DFT results

- ZrNbRh6 in P63/mmc, neutral Zr vacancy, 48-atom cell: r2SCAN electronic DOS in a window of about ±0.4 eV centered on the Fermi energy 0.862 states/eV per atom
- monoclinic MgCdZn2Se3S in Cm: PBEsol density ρ 4.660 g/cm^3, avg. NN distance r_NN 2.426 Å, lattice parameter a 26.76 Å, unit cell dimension b 4.071 Å, lattice constant c 7.047 Å, β (conventional cell) 95.04 degrees
- hexagonal Mn5Ni (10-10) surface in P-62m, slab thickness = 7.4 Å: PBEsol (remark: doubtful) avg. NN distance r_NN 2.378 Å, slab thickness between the outermost nuclei 6.436 Å, minimum interatomic distance 2.374 Å
- Y2CuGa in Fm-3m, (110) surface, 4.9 Å film: HSE06 (remark: doubtful: it includes the strain energy of another functional's geometry) E_surf 1.18 J/m2
- orthorhombic Ag2Cu3Al8 in Cmmm: r2SCAN V/N 16.1 Å3/atom
- orthorhombic HfPtGe (001) surface in Pnma, slab thickness = 15.3 Å: PET-OMAD-S (machine-learned potential) E_surf 2.08 J/m2
- Pb7S3Se4 in C2/m, neutral S vacancy (site 2 of 2), 28-atom cell, from the pure elements: r2SCAN E_f 2.52 eV
- Y2V2O7 in Fd-3m, Ge substituting for V, 1 in 8: PBEsol electronic DOS in a window of about ±0.4 eV centered on the Fermi energy 0.407 states/eV per atom, spin polarisation of the electronic states near the Fermi level 98.00 %, total spin moment m_s of the cell 7 μB, maximum spin magnetic moment on a single atom 0.910 μB